First-principles data

We ran r²SCAN ΔSCF on r²SCAN+rVV10 geometries on a surface Ni atom (bonded to 6 Al and 4 Ni, and to Mo of the adsorbate; 0.1 Å below the adsorbate-free surface's top heavy atom; one of 2 alike) beside reacted Mo(CO)6 (split into C5MoO5 (on Al and Ni) and CO (on Ni)) on bare NiAl(110) (coverage 1.08 per nm²) (remark: its lab check passed, but had no case like this; other products may be lower) and found that its Fermi-referenced Ni 2p3/2 XPS binding energy calibrated to a single measured peak is 852.59 eV, its Ni 2p3/2 BE shift from the substrate signal is -0.28 eV, its Ni 2p3/2 BE shift from the substrate line (initial-state part only) is -0.27 eV and its relaxation contribution to the Ni 2p3/2 chemical shift with respect to the substrate peak is -0.01 eV.